DFT results

* RuNpMgO₆ (#59): r2SCAN average volume per atom 12 Å³/atom
* CoMn₃ (#63): r2SCAN net magnetization 1.1 μB/atom
* LaFeSnO5 (P212121): r2SCAN+U+rVV10 net magnetization 0.0 μB/atom
* Au₂CSe (#63): r2SCAN+rVV10 average volume per atom 17 Å³/atom
* Hg₂Cu₂SiSe₅ (#5): r2SCAN+rVV10 crystal density 6.73 g/cm³, energy above the convex hull of competing phases 17 meV/atom, E_coh 3.11 eV atom⁻¹, D(E_F) 0.00 per eV per atom
* MoAl₃Si₂O₁₀ (#6): r2SCAN ΔE_f -2.9 eV atom⁻¹
* Cu₃NiCo₂As₃ (#194): r2SCAN+rVV10 (remark: the magnetic order is undecided) largest atomic magnetic moment 0.70 μ_B, saturation magnetization 0.00 T, magnitude of the spin polarization at the Fermi level 0.00 %, ferromagnetic stabilization energy relative to the lowest competing magnetic order -1 meV per magnetic atom
* Al₂ZnB₂ON₄ (#4): r2SCAN energy above the convex hull of competing phases 41 meV/atom, E_coh 5.82 eV atom⁻¹
* Bi₂PdMn₂ (#156): r2SCAN+rVV10 crystal density 9.32 g/cm³, energy above the convex hull of competing phases 47 meV/atom, E_coh 3.48 eV atom⁻¹, D(E_F) 0.41 per eV per atom
* Ga₂BiO₅ (#58): r2SCAN+rVV10 calculated E_g^dir 0.76 eV
* CuSc2TaN4 (C2/m): r2SCAN net magnetization 0.0 μB/atom
* CuGa2VN4 (P2221): r2SCAN average volume per atom 11 Å³/atom
* Sc₃O₄Br (#11): r2SCAN ΔE_f -3.4 eV atom⁻¹
* Pd₂RhCo₂Fe (#38): r2SCAN bulk modulus B_0 188 GPa
* Mo₂BeO₄ (#46): r2SCAN+U ΔE_f -2.1 eV atom⁻¹
* tetragonal Fe₂CuO₄: HSE06 ΔE_f -1.4 eV atom⁻¹ [expt.: Fe2CuO4 (phase not stated): formation enthalpy -966.5 kJ/mol (298 K)]